[r²SCAN+rVV10] divanadium carbide (010) [Pbcn]/InGaSb2(100) [P-4m2] [zincblende (110)] interface: minimum atom–atom distance between film and substrate = 2.02 Å, interface dipole potential step ΔV = -0.598 eV
[r²SCAN+rVV10] silver(100) [Fm-3m]/rubidium chloride (100) [Fm-3m] interface: minimum atom–atom distance between film and substrate = 3.09 Å, interface dipole potential step ΔV = 1.22 eV
[r²SCAN+rVV10] thallium(10-11) [P63/mmc]/Rb2PtS2(011) [Immm] interface: minimum atom–atom distance between film and substrate = 3.05 Å, interface dipole potential step ΔV = 1.65 eV
[r²SCAN+rVV10] ruthenium(0001) [P63/mmc]/Bi2Al4O9(010) [Pbam] interface: minimum atom–atom distance between film and substrate = 2.35 Å, interface dipole potential step ΔV = 1.80 eV
[r²SCAN+rVV10] praseodymium oxysulfide (0001) [P-3m1]/silicon(111) [Fd-3m] interface, fit 2: minimum atom–atom distance between film and substrate = 1.69 Å
[r²SCAN+rVV10] P-6m2 WN(0001) on P4/mbm KAlF4(102): minimum atom–atom distance between film and substrate = 2.15 Å, interface dipole potential step ΔV = 2.00 eV
[r²SCAN+rVV10] P6/mmm YCu5(10-10) on P2/c InNbO4(010): minimum atom–atom distance between film and substrate = 2.11 Å, interface dipole potential step ΔV = -0.166 eV
[r²SCAN+rVV10] I4/mcm CuAl2(110) on P63/mmc LaSeF(0001): minimum atom–atom distance between film and substrate = 2.46 Å, interface dipole potential step ΔV = -0.0319 eV
[r²SCAN+rVV10] molybdenum disilicide (001) [I4/mmm]/indium disilicate (010) [C2/m] interface: minimum atom–atom distance between film and substrate = 1.73 Å, interface dipole potential step ΔV = 1.11 eV
[r²SCAN+rVV10] copper(100) [Fm-3m]/LaCuO2(01-12) [R-3m] interface, fit 2: minimum atom–atom distance between film and substrate = 2.06 Å, interface dipole potential step ΔV = 1.78 eV
[r²SCAN+rVV10] Bi2Al4O9(100) [Pbam]/bismuth metasilicate (100) [Cmc21] interface, fit 2: minimum atom–atom distance between film and substrate = 1.81 Å, interface dipole potential step ΔV = -1.50 eV
[r²SCAN+rVV10] Fm-3m TiN(100) on Fd-3m C(111): minimum atom–atom distance between film and substrate = 2.23 Å